Q: What does r²SCAN give for orthorhombic InAl3P2Sb2 (Cmm2)?
A: The hole effective mass (harmonic mean over directions) is 0.263 m₀.